First-principles data

formula & symmetry & functional & mean distance from the P site to its 6 nearest neighbours [Å] \\
\hline
Sc6P3TeSe2 & C2/m & DFT (r2SCAN) & 2.622 \\
monoclinic ordered P$_{2}$Se$_{0.5}$Te$_{2.5}$ & C2/m, #12 & DFT (r2SCAN) & 2.821 \\
monoclinic Na$_{2}$ScPS$_{4}$ & P2/m, #10 & DFT (r2SCAN) & 2.507 \\